At the WC level, Sc6BCSn2 (Fm-3m) (remark: doubtful: it includes the strain energy of another functional's geometry) shows a mixing energy relative to Sc3BSn and Sc3CSn in the Pm-3m structure of -7.092 meV atom⁻¹.